Relaxed structures from a DFT study of the aqueous cleavage of the Ge-O bond of Ge(OH)3-OSiH3 (a cluster model of SiGe's oxide) by HF; 1 further explicit water

They can include metastable forms and fragments. Learned potentials proposed many of the starting structures.

The reactants' complex (1 F, 1 Ge, 9 H, 5 O and 1 Si atoms, singlet), relaxed in B3LYP-D4 in a continuum of water:
17
pbc="F F F"
O -3.022 1.118 0.262
Ge -1.421 0.448 -0.056
O -1.639 -0.401 -1.585
O -0.119 1.675 -0.112
O -0.927 -0.638 1.239
Si 0.438 -1.196 1.986
F 0.862 -1.245 -2.417
O 2.085 0.483 -1.243
H -3.072 1.592 1.109
H -0.79 -0.756 -1.931
H -0.352 2.447 -0.656
H 1.257 -0.064 2.482
H 1.245 -2.006 1.042
H -0.004 -2.037 3.122
H 1.41 -0.543 -1.919
H 2.665 0.127 -0.55
H 1.383 0.997 -0.771

The products' complex (1 F, 1 Ge, 9 H, 5 O and 1 Si atoms, singlet), relaxed in B3LYP-D4 in a continuum of water:
17
pbc="F F F"
O -3.474 1.554 -0.748
Ge -1.986 0.664 -0.441
O -0.75 1.881 -0.187
O -2.214 -0.543 0.817
O 1.509 0.487 0.342
Si 2.7 0.218 -0.784
F -1.565 -0.22 -1.919
O 0.222 -1.576 1.531
H -4.257 0.982 -0.804
H 0.126 1.455 0.012
H -1.359 -0.959 1.098
H 3.907 -0.363 -0.145
H 2.226 -0.705 -1.846
H 3.019 1.541 -1.365
H 1.103 -0.294 0.801
H 0.414 -2.45 1.153
H 0.378 -1.671 2.485

An intermediate (1 F, 1 Ge, 9 H, 5 O and 1 Si atoms, singlet), relaxed in B3LYP-D4 in a continuum of water:
17
pbc="F F F"
O 0.84 0.045 -2.533
Ge 0.219 -0.476 -0.942
O 0.987 -1.816 -0.042
O 1.654 0.735 -0.185
O -0.922 0.568 -0.06
Si -2.569 0.534 0.068
F -1.109 -1.536 -1.656
O 1.508 0.921 2.41
H 0.357 -0.41 -3.241
H 0.506 -2.643 -0.206
H 2.559 0.491 -0.441
H -3.04 -0.742 0.66
H -3.22 0.731 -1.25
H -2.938 1.654 0.967
H 1.639 0.801 0.826
H 1.165 0.09 2.777
H 2.364 1.051 2.849

An intermediate (1 F, 1 Ge, 9 H, 5 O and 1 Si atoms, singlet), relaxed in B3LYP-D4 in a continuum of water:
17
pbc="F F F"
O 0.93 -1.566 -1.057
Ge -0.671 -0.797 -0.846
O -0.988 0.757 -1.674
O -1.742 -1.329 0.483
O 0.201 0.31 0.611
Si -0.273 0.523 2.221
F -1.502 -1.82 -2.128
O 2.216 1.646 -0.216
H 0.891 -2.216 -1.777
H -1.431 0.594 -2.523
H -2.426 -1.937 0.161
H -1.646 1.062 2.266
H -0.171 -0.76 2.944
H 0.688 1.505 2.77
H 1.012 0.844 0.276
H 1.981 2.136 -1.021
H 2.932 1.048 -0.488
